Simulation summary

Compound, Symmetry, Theory, Remark, Energy of mixing from MoFeGa2Ge2 and WFeGa2Ge2 in the P-4m2 structure [meV/atom]
MoWFe2Ga4Ge4, I-42m, AM05, doubtful: it includes the strain energy of another functional's geometry, -1.022